First-principles data

With SevenNet-l3i5 (machine-learned potential), we obtain for GaSn₂As (space group I-42d, No. 122) a K0 of 37 GPa.

With PBEsol, we obtain for InGaTe (space group P3m1, No. 156) a K0 of 37 GPa.

Calculations on BaPd2Ga (space group Pmmn) with PBEsol yield a K0 of 57 GPa.

With PET-OMat-S (machine-learned potential), we obtain for Nb₁₁W (space group Immm, No. 71) a K0 of 177 GPa.

Calculations on Sc8TeSe3 (space group Amm2) with PET-OMat-S (machine-learned potential) yield a K0 of 74 GPa.

With MACE-MPA-0 (machine-learned potential), we obtain for Co₂ZnSn₄ (space group R-3m, No. 166) a K0 of 82 GPa.

Calculations on AsNO (space group Cc, No. 9) with PBEsol yield a K0 of 39 GPa.

With PBEsol, we obtain for ScIn₃S₆ (space group P2₁/m, No. 11) a K0 of 72 GPa.

With PBEsol, we obtain for SrNiTeO₆ (space group P312, No. 149) a K0 of 107 GPa.

Calculations on ordered Bi₂Se₀.₅Te₂.₅ (space group C2/m, No. 12) with PBEsol yield a K0 of 27 GPa.

Calculations on Mn5Fe2 (space group C2/c) with MEAM (force field) yield a K0 of 143 GPa.

With PBEsol, we obtain for Sc3MoN4 (space group P2/c) a K0 of 250 GPa.

Calculations on ZrSnS₄ (space group P2₁, No. 4) with PBEsol yield a K0 of 78 GPa.

Calculations on MoGeSi (space group P4/mmm, No. 123) with PET-OMat-S (machine-learned potential) yield a K0 of 177 GPa.

Calculations on PtS (space group Fm-3m, No. 225) with BEEF-vdW yield a K0 of 135 GPa.

Calculations on Ti₂TaNi₂Al₅ (space group P4/mbm, No. 127) with PBEsol yield a K0 of 147 GPa.

With PET-OMAD-S (machine-learned potential), we obtain for BaSr₂Au₃In₉ (space group Fmm2, No. 42) a K0 of 51 GPa.

Calculations on NiCuSn₆ (space group R-3, No. 148) with PBEsol yield a K0 of 70 GPa.

Calculations on La₂Y₂Zn₃Ga (space group R3m, No. 160) with PBEsol yield a K0 of 59 GPa.

With MACE-MPA-0 (machine-learned potential), we obtain for Ta₂Mn₇FeCd₂ (space group Pm, No. 6) a K0 of 173 GPa.

With PBEsol, we obtain for Zr2VCu3 (space group R-3m) a K0 of 138 GPa.

Calculations on Y₂VIr₂Rh (space group C2/m, No. 12) with PET-OMAD-S (machine-learned potential) yield a K0 of 165 GPa.

With PBEsol, we obtain for AgCu₃Ni₂Sn₂ (space group R-3m, No. 166) a K0 of 144 GPa.

With MACE-MPA-0 (machine-learned potential), we obtain for Y₂CuGa (space group P4/mmm, No. 123) a K0 of 72 GPa.

Calculations on Li₂ZrCoCu₂Al₃ (space group Amm2, No. 38) with PET-OMat-S (machine-learned potential) yield a K0 of 83 GPa.

With PBEsol, we obtain for Au₂Bi₃ (space group P6₃/mmc, No. 194) a K0 of 81 GPa.

Calculations on MgCuZn₂Se₄ (space group I-42m, No. 121) with PET-OMat-S (machine-learned potential) yield a K0 of 54 GPa.

With PET-OMAD-S (machine-learned potential), we obtain for Ag3Cu4 (space group R3) a K0 of 135 GPa.

With PBEsol, we obtain for MnPd₈ (space group I4/mmm, No. 139) a K0 of 192 GPa.

Calculations on BaSrUNiO6 (space group F-43m) with PET-OMat-S (machine-learned potential) yield a K0 of 114 GPa.

With PET-OMat-S (machine-learned potential), we obtain for Mg4Au5Cu (space group P4/mmm) a K0 of 87 GPa.

With PBEsol, we obtain for Hf₃RhS₆ (space group R-3, No. 148) a K0 of 82 GPa.